Simulation summary

Task: estimate the B3LYP-D4/C-PCM with no outer waters result for aqueous [Zr(C5H7O2)2(OH)2] (distorted octahedral, singlet, ligand bound by 4 carbonyl O; ligand, in any protonation state: acetylacetonate).
Answer: highest harmonic wavenumber 3852 cm-1

Task: estimate the B3LYP-D4/C-PCM with no outer waters result for aqueous [Sn(C6H5O2)(H2O)2]⁺ (distorted seesaw, singlet, ligand bound by 1 phenolic O and 1 phenolic OH, protonated at coordinated phenolic O; ligand, in any protonation state: catecholate).
Answer: highest harmonic wavenumber 3807 cm-1

Task: estimate the B3LYP-D4/C-PCM with no outer waters result for the aqueous species Cr(C6H5O2)(H2O)4²⁺ (octahedral, quartet, ligand bound by 1 phenolic O and 1 phenolic OH, protonated at coordinated phenolic O; ligand, in any protonation state: catecholate).
Answer: highest harmonic wavenumber 3793 cm-1

Q: What does B3LYP-D4/C-PCM with no outer waters give for the aqueous species Bi(NH2OH)(OH)(H2O)6²⁺ (distorted dodecahedral, singlet, ligand bound by 1 amine N, protonated at O on N; ligand, in any protonation state: hydroxylamine)?
A: The highest harmonic wavenumber is 3844 cm-1.

Q: What does B3LYP-D4/C-PCM with no outer waters give for the aqueous species Cu(C10H8N2)(H2O)4²⁺ (octahedral, doublet, ligand bound by 2 ring N; ligand, in any protonation state: 2,2′-bipyridine)?
A: The highest harmonic wavenumber is 3842 cm-1.

Task: estimate the B3LYP-D4/C-PCM with no outer waters result for the uncharged aqueous species [Ca(C2H4NO2)(OH)(H2O)5] (capped trigonal prismatic, singlet, ligand bound by 1 carboxyl O; ligand, in any protonation state: glycinate).
Answer: highest harmonic wavenumber 3852 cm-1

Q: What does B3LYP-D4/C-PCM with no outer waters give for the aqueous [MoO2(C3H2O4)(C3H3O4)(H2O)]⁻ ion (distorted octahedral, singlet, ligand bound by 3 carboxyl O, protonated at carboxyl O; ligand, in any protonation state: malonate)?
A: The highest harmonic wavenumber is 3798 cm-1.

Q: What does B3LYP-D4/C-PCM with no outer waters give for aqueous [WCl5(H2O)] (octahedral, doublet)?
A: The highest harmonic wavenumber is 3773 cm-1.

Q: What does B3LYP-D4/C-PCM with no outer waters give for aqueous [Zr(C4H2O4)(OH)2(H2O)2] (distorted octahedral, singlet, ligand bound by 2 carboxyl O; ligand, in any protonation state: maleate)?
A: The highest harmonic wavenumber is 3842 cm-1.